{"compound": "isolated system of one neutral calcium atom and one neutral manganese atom", "system": "lowest electronic state found", "method": "scalar-relativistic r²SCAN", "energy of the highest occupied orbital at an internuclear distance of 1.1 Å [eV]": -4.12, "energy of the highest occupied orbital at an internuclear distance of 1.2 Å [eV]": -3.22, "energy of the highest occupied orbital at an internuclear distance of 1.3 Å [eV]": -2.61, "energy of the highest occupied orbital at an internuclear distance of 1.4 Å [eV]": -2.23, "energy of the highest occupied orbital at an internuclear distance of 1.5 Å [eV]": -3.02, "energy of the highest occupied orbital at an internuclear distance of 1.6 Å [eV]": -3.26}
{"compound": "α-AlF3 (01-12) surface with one additional AlF3 unit on it", "system": "ligand transfer F* + AlCl(CH3)2 → CH3* + AlFCl(CH3), which hands CH3 to the added Al atom (originally bonded to 5 F; already with 2 CH3 in place of as many F), 1.92 nm² cell", "method": "r²SCAN+rVV10", "remark": "not checked against measurements; other bonds change too", "E_rxn, isolated reactants to isolated products [eV]": 0.17, "energy change from the separated reactants to the products as adsorbed, desorption not included [eV]": -1.78, "E_des of the gaseous product [eV]": 1.96}
{"compound": "diamond cubic Si", "space_group": "Fd-3m", "system": "S on Si's site next to interstitial Cl, charge 0, spin 1/2, about Cs symmetry, nucleus: Cl with 1 Si at 2.09 Å, part of the defect, 2.76 Å from the atom with the most spin", "method": "hybrid DFT (HSE06)", "³⁵Cl NQCC [MHz]": -37.6, "η": 0.05, "∫(ρ↑ − ρ↓) dV over the atom's Voronoi cell [electrons]": 0.028, "spin-up minus spin-down s occupation in the atom's PAW sphere [electrons]": 0.009, "atomic p spin population ρ_p (PAW sphere) [electrons]": -0.006, "N_d↑ − N_d↓ in the atom's PAW sphere [electrons]": 0.007}
{"compound": "amorphous Al2O3 with 7.2 OH per nm²", "system": "reaction [C6H6N]* + Mo(MeCp)(CO)2(NO) → [C6H6N]Mo(MeCp)(CO)(NO)* + CO (Mo(MeCp)(CO)2(NO) = dicarbonyl(methylcyclopentadienyl)(nitrosyl)molybdenum) at a full inhibitor layer of aniline (bound by aniline + OH* → C6H6N* + H2O; 4.5 per nm²), 1.11 nm² cell, gas at 10 Pa", "method": "transition-state theory on HSE06-D3(BJ)//r²SCAN+rVV10", "remark": "not checked against measurements; from a constrained structure, not a true saddle; one patch of a glass that a learned potential made; the final products' energy is unknown; the slab has a lower form; with estimated vibrations", "log10(net TOF / s⁻¹) at 150 °C, without competing reactions": -54.5, "log10(net TOF / s⁻¹) at 250 °C, without competing reactions": -44.6, "log10(net TOF / s⁻¹) at 350 °C, without competing reactions": -37.8}
{"compound": "orthorhombic NbOsTe4 (niobium osmium telluride)", "space_group": "Pmn21, orthorhombic", "system": "r2SCAN structure, axes a < b < c", "method": "r²SCAN + spin-orbit coupling + Boltzmann transport with a constant mean free path", "remark": "not checked against measurements; without dispersion, so weakly bound layers or chains may lie too far apart", "three-axis-averaged transverse orbital Δρ/ρ(0) at Bℓ = 100 T nm (ℓ the mean free path) [%]": 3.7, "three-axis-averaged transverse orbital Δρ/ρ(0) at Bℓ = 1000 T nm (ℓ the mean free path) [%]": 110, "orbital contribution to the longitudinal magnetoresistance at Bλ = 100 T nm, averaged over x, y and z [%]": 1.1, "orbital contribution to the longitudinal magnetoresistance at Bλ = 1000 T nm, averaged over x, y and z [%]": 14}
{"compound": "a-InGaO (In:Ga = 1:2)", "system": "O atom (bonded to 3 Ga; 3.60 Å from the defect) at an O vacancy holding one H (charge +1; as H on metal; the missing O was bonded to 4 Ga; nearest metals Ga at 1.8 Å, Ga at 2.0 Å, Ga at 2.2 Å, Ga at 2.2 Å and Ga at 3.3 Å)", "method": "LAK on r²SCAN geometries", "remark": "such values missed their lab check; a learned potential made the glass", "¹⁷O quadrupole coupling C_Q (eQV_zz/h) [MHz]": 5.79}
{"compound": "SrTiO3 (perovskite, 8 f.u.) with 1 In-for-Ti and 1 Ta-for-Ti substitutions", "system": "lowest arrangement found, stress-free, space group P1, pseudocubic axes a ≤ b ≤ c", "method": "PBEsol on r²SCAN+rVV10 geometries", "remark": "this method missed its lab check; functionals give different space groups", "optical dielectric constant along the a axis": 5.66, "ε^∞_bb": 5.65, "high-frequency dielectric constant along c": 5.45}
{"compound": "hydroxylated m-HfO2(-111) with terminal and bridging OH coverages of 2.3 and 2.3 nm⁻²", "system": "C atom (in C4H10O3P; bonded to 2 H and 2 C; one of 2 alike) of reacted BuPO3H2 (split into C4H10O3P (on Hf) and H (on O)), coverage 0.76 per nm²", "method": "PBEsol ΔSCF on r²SCAN+rVV10 geometries", "remark": "not checked against measurements; other products may be lower", "core-level C 1s binding-energy shift (relative to C bonded to 2 H and 2 C in gaseous BuPO3H2, 1.52 and 1.52 Å from its heavy neighbours) [eV]": -0.28}